Ti2TaVN6 (R3)
functional: r2SCAN
formation energy per atom: -1.18 eV atom⁻¹